We ran r²SCAN on the (100) face of La3IrPt2 in C2/m, No. 12 (thickness t = 6.9 Å) and found that its work function is 3.2 eV.

We ran r²SCAN on the (100) face of CaIrFeGe2 in I-4m2, No. 119 (thickness t = 4.1 Å) and found that its work function is 3.9 eV.

We ran r²SCAN on the (101) surface of AgCu9 in P4/mmm (7.7 Å film) and found that its work function is 4.4 eV.

When the (100) surface of Ti4Al in Imma (8.8 Å film) is calculated with r2SCAN+D3(BJ), the work function is 4.3 eV.

When the (001) face of Y6Ru5Ag in Immm, No. 71 (thickness t = 14.3 Å) is calculated with HSE06, the work function is 3.6 eV.

When the (100) face of LaIrRhAs2 in P4/nmm, No. 129 (thickness t = 4.3 Å) is calculated with PBEsol, the work function is 3.8 eV.

When the (100) face of YMn2B2 in I4/mmm, No. 139 (thickness t = 3.4 Å) is calculated with r²SCAN (remark: doubtful), the work function is 3.2 eV.

When the (110) face of Ti2Mo2Ru in I4/mmm, No. 139 (thickness t = 6.5 Å) is calculated with r2SCAN+D3(BJ)-ATM, the work function is 4.5 eV.

We ran SOGGA on the (10-11) face of Ni6Zn8Ga in R-3, No. 148 (thickness t = 11.1 Å) and found that its work function is 4.3 eV.

When the (110) face of CoNi2B in Cmcm, No. 63 (thickness t = 7.8 Å) is calculated with PBEsol, the work function is 4.9 eV.

When a (100) film of BaSr8Ca4 (about 7 Å thick (on the ordered crystal's own axes), with Li for the outermost Ca) is calculated with HISS, the work function is 2.6 eV.

When the (11-20) surface of Ag6InAl in R-3 (3.8 Å film) is calculated with HSEsol, the work function is 4.4 eV.

When the (110) face of NiSbAs in Pmn21, No. 31 (thickness t = 8.9 Å) is calculated with r²SCAN, the work function is 4.7 eV.

When the (010) face of TaMo in C2/m, No. 12 (thickness t = 4.5 Å) is calculated with HSE06, the work function is 4.6 eV.

When the (110) surface of Ca4Au5In in P4/mmm (7.6 Å film) is calculated with r2SCAN+SOC, the work function is 3.2 eV.

We ran r²SCAN on the (11-20) face of CoAg in P3m1, No. 156 (thickness t = 5.4 Å) and found that its work function is 4.2 eV.

When the (100) face of CaAl4 in I4/mmm, No. 139 (thickness t = 4.3 Å) is calculated with HISS, the work function is 3.9 eV.

When the (110) face of Ba3Ag4Sn2 in C2/m, No. 12 (thickness t = 8.9 Å) is calculated with HSE06, the work function is 3.4 eV.

When the (11-20) face of InSn in P-6m2, No. 187 (thickness t = 4.9 Å) is calculated with LDA (remark: doubtful: the cells may differ in a second way, such as a distortion that only some of them made, so their differences needn't come from the stated change), the work function is 4.0 eV.

When a film, in (110) orientation, of Fe3PtNi2 (around 7 Å in thickness, indices relative to the ordered structure's axes, outermost Fe exchanged for Mn) is calculated with r²SCAN, the work function is 4.5 eV.

We ran mBEEF on the point defect V_{S}^{×} in a sheet of MnS2 (periodic cell with 36 atoms) (remark: doubtful) and found that its work function is 6.1 eV.

When the (110) face of Sc3RhNi2 in P4/mmm, No. 123 (thickness t = 8.9 Å) is calculated with LDA, the work function is 3.4 eV.

We ran r²SCAN on the (11-20) face of Sc2PBi in R3m, No. 160 (thickness t = 3.7 Å) and found that its work function is 4.1 eV.

When the (100) surface of Np2Rh2In in P4/mbm (11.2 Å film) is calculated with PBEsol, the work function is 3.3 eV.

We ran PBEsol on the (001) face of IrN2 in P21/c, No. 14 (thickness t = 4.6 Å) and found that its work function is 4.5 eV.

We ran PBEsol on the (101) face of Sc2Cu2Sn in P4/mbm, No. 127 (thickness t = 6.2 Å) and found that its work function is 3.5 eV.

When the (0001) face of Sc2Hf2Co3 in R-3m, No. 166 (thickness t = 14.0 Å) is calculated with PBEsol, the work function is 3.0 eV.

When the (001) face of SrPt2Zn4 in P42/mnm, No. 136 (thickness t = 10.3 Å) is calculated with HSE06 (remark: doubtful), the work function is 3.7 eV.

When the (010) face of Hf6CoPd2 in Amm2, No. 38 (thickness t = 20.6 Å) is calculated with HSEsol, the work function is 4.3 eV.

We ran rev-vdW-DF2 on the (100) face of SrAuZnSi2 in I-4m2, No. 119 (thickness t = 6.4 Å) and found that its work function is 4.1 eV.

When the (10-11) face of Co3Sn4 in R-3m, No. 166 (thickness t = 10.3 Å) is calculated with r2SCAN+rVV10, the work function is 4.5 eV.

We ran MS1 on the (110) face of Mg2La3In in P4/mmm, No. 123 (thickness t = 5.5 Å) and found that its work function is 3.3 eV.